We ran DFT-LDA on tetragonal HfIr2In in No. 123 and found that its average volume per atom is 16 Å³ per atom.